DFT results

| formula | space group | functional | band-gap ZPR [meV] | band gap renormalization at room temperature relative to the static lattice [meV] | temperature coefficient of the band gap near 300 K [meV/K] |
|---|---|---|---|---|---|
| tetragonal KTlBr2 | P4/mmm | PBEsol's harmonic phonons, and in part a learned potential's expansion of a structure that it relaxed and DFT didn't | -106 | -231 | -0.550 |
| zincblende copper(I) iodide | - | PBEsol's harmonic phonons, and in part a learned potential's expansion of a structure that it relaxed and DFT didn't | -20 | -27 | -0.050 |